| Compound | Symmetry | Case | Functional | Remark | Result |
|---|---|---|---|---|---|
| ZrN(100) [Fm-3m]/BaSe(100) [Fm-3m] | - | - | r2SCAN+rVV10 | - | shortest distance across 3.03 Å; interface dipole 0.0574 eV |
| cubic Mg8TeS7 | F-43m | - | r²SCAN | - | density 2.37 g/cm³; energy above competing phases 60 meV/atom; cohesive energy 3.83 eV/atom |
| film of Ti(0001) on Sc2O3(110) (bixbyite type) | - | - | r2SCAN+rVV10 | this method failed a lab check: a work of adhesion's change between two substrates | work of separation 2.07 J/m²; work of adhesion (at most twice the metal's surface energy) 2.07 J/m²; contact angle 97.9 degrees |
| ZrO2(210) [Pca2_1]/Si2N2O(100) [Cmc2_1], fit 3 | - | - | r2SCAN+rVV10 | - | shortest distance across 1.68 Å |
| YOF(0001) [R-3m]/La2O3(0001) [P-3m1] | - | - | r2SCAN+rVV10 | - | work of separation 1.55 J/m²; shortest distance across 2.38 Å; interface dipole 1.32 eV |
| KCl(100) [Fm-3m]/BaTiO3(100) [P4mm] | - | - | r2SCAN+rVV10 | - | work of separation 0.411 J/m²; shortest distance across 2.61 Å; interface dipole -0.850 eV |
| PtSe2(0001) [P-3m1]/MgO2H2(0001) [P-3m1] | - | - | r2SCAN+rVV10 | this method failed a lab check: work of separation | work of separation 0.265 J/m² |
| InN(11-20) [P6_3mc]/BaSnO3(100) [Pm-3m] interface | - | - | r2SCAN+rVV10 with HSE06 band edges | - | valence offset (film less substrate) 2.07 eV; conduction offset (film less substrate) 0.167 eV |
| tetragonal LaCo11Al2 | I-42m | - | r²SCAN | - | strain at the best simple match to GaAs(001) that keeps its symmetry 1.3 % |
| In0.5625Al0.0625Ga0.375As/Al0.5625In0.4375As heterojunction, (001) orientation, at the in-plane lattice constant of InP | - | - | HSE06 with spin–orbit coupling | - | electron barrier from the first layer into the second 0.575 eV; hole barrier from the first layer into the second 0.261 eV; calculated first layer's gap 0.691 eV; calculated second layer's gap 1.53 eV |
| CaB2O4(001) [Pbcn]/ZnGa2O4(110) [Fd-3m] interface | - | - | r2SCAN+rVV10 with HSE06 band edges | - | valence offset (film less substrate) -0.403 eV; conduction offset (film less substrate) 2.40 eV |
| Pt2Si(112) [I4/mmm]/BaSnO3(100) [Pm-3m] | - | - | r2SCAN+rVV10 | this method failed a lab check: work of separation | work of separation 1.70 J/m² |
| ZnRh2O4(110) [Fd-3m]/HfO2(110) [Fm-3m] interface | - | - | r2SCAN+rVV10 with HSE06 band edges | - | valence offset (film less substrate) 1.92 eV; conduction offset (film less substrate) -0.575 eV |
| V2AlC(0001) [P6_3/mmc]/Ta3N5(110) [Cmcm] | - | - | r2SCAN+rVV10 with HSE06 band edges | this method failed a lab check: a barrier's change between two metals on one substrate | electron barrier 0.325 eV; hole barrier 1.91 eV |
| SrCl2(110) [Fm-3m]/ZrO2(110) [Pca2_1] | - | - | r2SCAN+rVV10 | - | work of separation 1.39 J/m²; shortest distance across 2.47 Å; interface dipole -0.194 eV |
| trigonal ZnSiTeO6 | P312 | partner: Ag(001) | r2SCAN+rVV10 | - | work of adhesion to Ag(001) by r2SCAN+rVV10 1.08 J/m²; wetting ratio with Ag(001) by r2SCAN+rVV10 0.42; energy of the interface with Ag(001) by r2SCAN+rVV10 1.13 J/m² |